Computed values

With hybrid DFT (HSE06), we obtain for a (001)-oriented film of TiIn intermetallic (about 10 Å thick ({10-10} on the underlying hexagonal axes)) (remark: doubtful: the cells may be in different spin or electronic states, so their differences needn't come from the stated change) a WF of 4.72 eV.
With r2SCAN+rVV10, we obtain for the (010) surface of Hf2NbVN4 (Cm) (7.8 Å film) a WF of 3.65 eV.
Calculations on a (0001) slab of Nb4W3 intermetallic (R-3m) (13.0 Å film) with hybrid DFT (HSE06) yield a WF of 4.15 eV.
With MS-B86bl, we obtain for a N dopant on a S site in a sheet of TaS2 (tantalum disulfide) (12.5% N) (remark: doubtful) a WF of 4.94 eV.
With DFT-LDA, we obtain for the (010) surface of La6PSb5 (C2/m) (13.5 Å film) a WF of 3.90 eV.
Calculations on a (110) slab of alpha-LiBi (16.5 Å film) with r2SCAN+SOC yield a WF of 3.71 eV.
With MVS, we obtain for a (100) slab of magnesium bismuth nitride Mg4Bi2N (I4/mmm) (10.9 Å film) a WF of 4.33 eV.
Calculations on a (110) slab of Zr5Zn intermetallic (P4/mmm) (8.9 Å film) with r2SCAN+rVV10+SOC yield a WF of 4.07 eV.
With r2SCAN+SOC, we obtain for a (101) slab of Ta5W4Pd intermetallic (P4/mmm) (12.7 Å film) a WF of 3.97 eV.
With mBEEF, we obtain for a (110) film of Y3Zn2Ga (about 8 Å thick, with Sn for the outermost Ga) a WF of 3.88 eV.
Calculations on a (110) slab of TiTaMoIr intermetallic (F-43m) (8.9 Å film) with DFT (r2SCAN) yield a WF of 4.63 eV.
Calculations on a (101) slab of Ti2VIr3 intermetallic (P4/mmm) (11.0 Å film) with DFT (PBEsol) yield a WF of 3.88 eV.